DFT results

Task: estimate the PBEsol result for MgCdSe2 in Cm.
Answer: heat of formation -0.9 eV/atom

Task: estimate the GAM result for SnSe2 in I-42d (-4.5% uniaxial strain along [110]).
Answer: E_strained − E_unstrained 2.703 meV/atom and σ (uniaxial, tension positive) -0.509 GPa